r2SCAN meta-GGA gives the (010) surface of TaNbP2 [Pmm2] (5.0 Å film) an average DOS within approximately ±0.2 eV of the Fermi level of 0.816 states/eV per atom.